{"compound": "CaNi2Sb2", "space_group": "P4/nmm", "method": "hybrid DFT (HSE06)", "remark": "doubtful: it includes the strain energy of another functional's geometry", "E_form [eV atom⁻¹]": -0.6}
{"compound": "C50H48N6S2", "space_group": "P-1", "method": "rVV10", "E_form [eV atom⁻¹]": 0.0}
{"compound": "GeSiC2", "space_group": "R3m", "method": "r2SCAN+rVV10", "E_form [eV atom⁻¹]": 0.2}
{"compound": "WRb4O5", "space_group": "#79", "method": "DFT (PBEsol)", "E_form [eV atom⁻¹]": -1.9}
{"compound": "PtSnNbS6", "space_group": "#156", "method": "hybrid DFT (HSE06)", "remark": "doubtful: it includes the strain energy of another functional's geometry", "E_form [eV atom⁻¹]": -0.6}
{"compound": "SbTeSe4", "space_group": "#15", "method": "r2SCAN+D3(BJ)", "E_form [eV atom⁻¹]": -0.1}
{"compound": "Ba2Lu2O5", "space_group": "P4/mmm", "method": "SOGGA", "E_form [eV atom⁻¹]": -3.1}
{"compound": "GaTi7N2", "space_group": "#225", "method": "DFT (r2SCAN)", "E_form [eV atom⁻¹]": -1.0}
{"compound": "NbRu4Ge3", "space_group": "Pmmm", "method": "AM05", "remark": "doubtful: it includes the strain energy of another functional's geometry", "E_form [eV atom⁻¹]": -0.3}
{"compound": "AsGaO3", "space_group": "P4mm", "method": "rev-vdW-DF2", "E_form [eV atom⁻¹]": -1.4}
{"compound": "Al3GaN3As", "space_group": "#156", "method": "PET-MAD-S 1.6 (machine-learned potential)", "E_form [eV atom⁻¹]": -0.9}
{"compound": "La3AsOS2", "space_group": "#12", "method": "DFT (PBEsol)", "E_form [eV atom⁻¹]": -2.3}
{"compound": "MgSrSCl2", "space_group": "#10", "method": "DFT (r2SCAN)", "remark": "doubtful: it includes the strain energy of another functional's geometry", "E_form [eV atom⁻¹]": -2.2}
{"compound": "In5N2As3", "space_group": "Imm2", "method": "DFT (PBEsol)", "E_form [eV atom⁻¹]": 0.0}
{"compound": "bixbyite dinickel trioxide", "experiment": "Ni2O3 (phase not stated): formation enthalpy = -489.5 kJ/mol, or -1.015 eV/atom", "method": "LAK", "remark": "doubtful: it includes the strain energy of another functional's geometry", "E_form [eV atom⁻¹]": -1.2}
{"compound": "Al3B4N4P3", "space_group": "Imm2", "method": "rev-vdW-DF2", "E_form [eV atom⁻¹]": -0.4}
{"compound": "ZrCu2Sr2Se5", "space_group": "#12", "method": "SevenNet-l3i5 (machine-learned potential)", "E_form [eV atom⁻¹]": -1.3}
{"compound": "IrLiGe2O6", "space_group": "#146", "method": "DFT (r2SCAN)", "E_form [eV atom⁻¹]": -1.5}
{"compound": "BiZn2Pd8", "space_group": "#12", "method": "BEEF-vdW", "remark": "doubtful: it includes the strain energy of another functional's geometry", "E_form [eV atom⁻¹]": -0.3}
{"compound": "Hf3S5Te", "space_group": "#156", "method": "DFT-LDA", "remark": "doubtful: it includes the strain energy of another functional's geometry", "E_form [eV atom⁻¹]": -1.5}
{"compound": "C4H7I2NTe2", "space_group": "#9", "method": "hybrid DFT (HSE06)", "E_form [eV atom⁻¹]": 0.0}
{"compound": "BiBaN3", "space_group": "#221", "method": "hybrid DFT (HSE06)", "E_form [eV atom⁻¹]": 1.2}
{"compound": "ordered Ta0.5Nb0.5CoSi2", "space_group": "#115", "method": "RPA@r2SCAN", "E_form [eV atom⁻¹]": -0.2}
{"compound": "ordered PbS0.5Se0.25Te0.25", "space_group": "#121", "method": "DFT (r2SCAN)", "remark": "doubtful", "E_form [eV atom⁻¹]": -0.4}
{"compound": "CrTi4N5", "space_group": "#139", "method": "DFT (r2SCAN)", "E_form [eV atom⁻¹]": -1.7}
{"compound": "LaLuGeN2O2", "space_group": "P3m1", "method": "DFT (r2SCAN)", "E_form [eV atom⁻¹]": -1.9}
{"compound": "Ca3ZrTiRuO9", "space_group": "Amm2", "method": "MACE-MPA-0 (machine-learned potential)", "E_form [eV atom⁻¹]": -2.8}
{"compound": "NbZr3Se5Te3", "space_group": "P3m1", "method": "r2SCAN+D3(BJ)", "E_form [eV atom⁻¹]": -1.1}
{"compound": "YbMn2Ge2", "space_group": "I4/mmm", "method": "DFT (PBEsol)", "remark": "not the ground state", "E_form [eV atom⁻¹]": -0.5}
{"compound": "PtZn7", "space_group": "Fm-3m", "method": "hybrid DFT (HSE06)", "remark": "doubtful: it includes the strain energy of another functional's geometry", "E_form [eV atom⁻¹]": -0.2}
{"compound": "GaRhU", "space_group": "#189", "method": "DFT-LDA", "remark": "doubtful: it includes the strain energy of another functional's geometry", "E_form [eV atom⁻¹]": -0.4}
{"compound": "CrNb3", "space_group": "#194", "method": "AM05", "remark": "doubtful: it includes the strain energy of another functional's geometry", "E_form [eV atom⁻¹]": 0.2}